DFT results

According to DFT-r2SCAN, the (01-1) surface of In4Sn3O12 (P1) (ending in 2 O over O, O and O, from the bulk band edges) has an E_vac − E_VBM of 7.34 eV.